According to DFT (LDA), Mo2W (10-10) in P-3m1, trigonal (11.5 Å thick layer) has a work function of 4.4 eV.
At the DFT (r2SCAN) level, the (110) surface of W in Im-3m (6.7 Å film) shows a work function of 4.9 eV. When it is measured, the work function is 5.25 eV ((110) face, clean surface).
According to DFT (LDA), FeHfTi2 (110) in P4/mmm, tetragonal (8.4 Å thick layer) (remark: doubtful) has a work function of 4.3 eV.
At the r2SCAN+SOC level, tetragonal Si2W (001) in I4/mmm, tetragonal (15.6 Å thick layer) shows a work function of 4.6 eV. In the lab, Si2W (I4/mmm) shows a work function of 4.62 eV.